Simulation summary

* GeSi₃C₃Sn [P3m1], neutral Si antisite on the Sn site (Si(Sn)), 32-atom cell, from the pure elements: r2SCAN energy of formation -2.0 eV
* rock salt NbC, neutral Nb vacancy defect (Vac(Nb)), 54-atom cell, C-rich: SevenNet-l3i5 (machine-learned potential) energy of formation 3.4 eV
* zinc blende SnGe, neutral interstitial Li atom (Liᵢ), 32-atom cell, Ge-rich: PET-OMAD-S (machine-learned potential) energy of formation -0.6 eV
* MnMoO₄ [P2/c], neutral Mo vacancy defect (Vac(Mo)), 24-atom cell, from the pure elements: LDA (remark: not the ground state) energy of formation 5.0 eV
* HfTiSi₂O₈ [I4̄m2], neutral Ti antisite on the Si site (Ti(Si)) (site 2 of 2), 36-atom cell, from the pure elements: PBEsol (remark: doubtful: it includes the strain energy of another functional's geometry) energy of formation 0.2 eV
* MoWS₄ [P6̄m2], neutral S antisite on the Mo site (S(Mo)), 24-atom cell, from the pure elements: rSCAN (remark: doubtful: it includes the strain energy of another functional's geometry) energy of formation 6.6 eV
* HfTi₂N₃ [P3̄m1], neutral interstitial B atom (Bᵢ), 24-atom cell, from the pure elements: PBE energy of formation 4.9 eV
* α-Ge₃N₄, neutral N vacancy defect (Vac(N)) (site 3 of 4), 28-atom cell, N-rich: MACE-MPA-0+D3(BJ) (machine-learned potential) energy of formation 2.2 eV
* Pt6Ge2Si [P31m], neutral Ge vacancy, 27-atom cell, from the pure elements: LDA energy of formation 2.6 eV
* SnGeSiN₄ [Pm], neutral Sn vacancy defect (Vac(Sn)) (site 1 of 2), 28-atom cell, from the pure elements: optB88-vdW (remark: doubtful: it includes the strain energy of another functional's geometry) energy of formation 6.7 eV
* Zr₂CN [P4/mmm], neutral C self-interstitial (Cᵢ), 32-atom cell, from the pure elements: optB86b-vdW (remark: doubtful: it includes the strain energy of another functional's geometry) energy of formation 4.4 eV
* AlB₂N₃ [Cm], neutral B vacancy defect (Vac(B)), 36-atom cell, from the pure elements: rev-vdW-DF2 energy of formation 8.5 eV
* InGaAl₂N₄ [P4̄2m], neutral In antisite on the Al site (In(Al)), 32-atom cell, from the pure elements: PBEsol energy of formation 3.1 eV
* LiSr₂CoN₂ [P4₂/mnm], neutral Li antisite on the Co site (Li(Co)), 24-atom cell, from the pure elements: PBE energy of formation 0.4 eV
* GeSSe [P3m1], neutral S antisite on the Se site (S(Se)) (site 1 of 2), 24-atom cell, from the pure elements: LDA (remark: doubtful: it includes the strain energy of another functional's geometry) energy of formation -0.3 eV
* thenardite (Na₂SO₄), neutral O self-interstitial (Oᵢ), 28-atom cell, from the pure elements: MACE-MPA-0+D3(BJ) (machine-learned potential) energy of formation 1.9 eV
* Nb₄Co₄Sn₃Pb [P4̄3m], neutral Nb vacancy defect (Vac(Nb)) (site 1 of 2), 24-atom cell, from the pure elements: PBEsol energy of formation 4.3 eV
* Be4TeSe3 [P-43m], neutral Be interstitial, 32-atom cell, from the pure elements: r2SCAN+rVV10 (remark: doubtful: it includes the strain energy of another functional's geometry) energy of formation 4.0 eV
* SiGe [P1], neutral Ge vacancy defect (Vac(Ge)) (site 1 of 4), 32-atom cell, Ge-rich: PBE (remark: doubtful: it includes the strain energy of another functional's geometry) energy of formation 2.9 eV
* HgZnTe₂ [P3m1], neutral Te antisite on the Zn site (Te(Zn)) (site 3 of 3), 36-atom cell, from the pure elements: PBE+D3(BJ) (remark: doubtful: it includes the strain energy of another functional's geometry) energy of formation 1.9 eV
* ZrTiSi₂ [Pmn2₁], neutral interstitial N atom (Nᵢ), 32-atom cell, from the pure elements: PET-OMat-S (machine-learned potential) energy of formation 0.2 eV
* beta-MgCl₂, neutral interstitial Cu atom (Cuᵢ), 27-atom cell, Cl-rich: vdW-DF-cx (remark: doubtful: it includes the strain energy of another functional's geometry) energy of formation 4.5 eV
* β-RuP₄, neutral Ru vacancy defect (Vac(Ru)) (site 1 of 2), 30-atom cell, P-rich: PBE energy of formation 1.9 eV
* Ga₅AlP₃As₃ [P1], neutral Al antisite on the P site (Al(P)) (site 3 of 3), 36-atom cell, from the pure elements: PBE (remark: doubtful: it includes the strain energy of another functional's geometry) energy of formation 3.0 eV